NaAcPb2S4 (space group No. 139), (100) face, 11.8 Å slab; BEEF-vdW; ionization energy 4.7 eV
Ag12CuIn3 (space group P4/mmm), neutral O interstitial, 32-atom cell; HSE03; electronic DOS in a window of about ±0.4 eV centered on the Fermi energy 0.266 states/eV per atom
Co5Ni (space group No. 189); DFT-HSE06 (remark: doubtful: the cells may be in different spin or electronic states, so their differences needn't come from the stated change); electronic DOS in a window of about ±0.2 eV centered on the Fermi energy 0.509 states/eV per atom; spin polarization near E_F -59.11 %; largest single-site spin moment (m_max) 2.053 μ_B
PtPd4Cu4 (space group I4/mmm), (110) surface, 11.4 Å film; optPBE-vdW; electronic DOS in a window of about ±0.2 eV centered on the Fermi energy 0.835 states/eV per atom
Zr2VSe6 (space group No. 148); rVV10; volume 24 Å3/atom
IrGaO4 (space group No. 109), neutral Ir vacancy defect (Vac(Ir)), supercell of 24 atoms; DFT-r2SCAN; average displacement of first-nearest-neighbor atoms away from the defect site 0.146 Å; maximum host-atom displacement 0.257 Å
ScZrN (space group No. 156); DFT (LDA); electronic DOS in a window of about ±0.4 eV centered on the Fermi energy 0.790 states/eV per atom
AuIn, (001) film, about 13 Å thick, with Pd for the outermost In; DFT-HSE06; theoretical band gap E_g 0.0 eV
MnSi2 (space group No. 139); SevenNet-0 (machine-learned potential); bulk modulus B 248 GPa
Tl2MnSnBr6 (space group No. 148); PBEsol+DMFT; largest long-lived d-shell local moment in the paramagnetic state 4.824 μ_B; largest equal-time local magnetic moment of any d shell 4.842 μ_B
LaAu2Ag2 (space group No. 139); DFT-PBEsol; elastic stiffness c33 152.5 GPa; elastic stiffness c44 32.73 GPa; ν_VRH 0.379
Al4PAsSb2 (space group Cm), (010) surface, 4.1 Å film; MACE-MPA-0 (machine-learned potential); surface energy per unit area 0.5 J/m^2
Ga3Al2PAs4 (space group No. 1), Ge substitutional on As (Ge(As)) (site 4 of 4), 1 out of 12; DFT-HSE06 (remark: doubtful: it includes the strain energy of another functional's geometry); energy of substitution 1.9 eV
LiAgC2 (space group No. 187), (11-20) face, 5.6 Å slab; DFT-r2SCAN; electron affinity χ 3.8 eV
In2Te (space group No. 164); AM05 (remark: doubtful); electronic DOS in a window of about ±0.4 eV centered on the Fermi energy 0.277 states/eV per atom
Cs3MnH5 (space group No. 140); DFT-HSE06; theoretical maximum bandgap in the neighbourhood of the Fermi energy 3.301 eV; theoretical ε(lowest unoccupied) − ε(highest occupied) 3.301 eV; largest single-site spin moment (m_max) 3.846 μ_B